First-principles data

Task: estimate the r2SCAN+rVV10 result for EtOH adsorbed on a free monolayer of WS2 (0.72 intact molecules per nm²).
Answer: shortest nonbonded H···S distance between adsorbate H and surface S 2.94 Å

Task: estimate the r2SCAN+rVV10 result for SiMe2Cl2 adsorbed on a free monolayer of MoS2 (0.72 intact molecules per nm²).
Answer: shortest nonbonded H···S distance between adsorbate H and surface S 2.99 Å